First-principles data

Formula, Symmetry, System, Method, Result
NaCuTiS₃, Pnma, conduction electrons, HSE06 + SOC, thermopower at 300 K for a doping level of 1e+18 cm⁻³ -628 μV/K; thermopower at 300 K for a doping level of 1e+19 cm⁻³ -429 μV/K; thermopower at 300 K for a doping level of 1e+20 cm⁻³ -231 μV/K; thermopower at 300 K for a doping level of 1e+21 cm⁻³ -46 μV/K
lithium yttrium tungstate (LiYW₂O₈), P2/c, -, r²SCAN, phonon cut-off frequency ν_max 933 cm^-1; frequency of the uppermost LO branch as q → 0 933 cm^-1; average phonon wavenumber 384 cm^-1; Θ_D from the first moment of the phonon DOS 737 K; widest gap in the phonon density of states 15 cm^-1; zero-point energy correction 71.5 meV/atom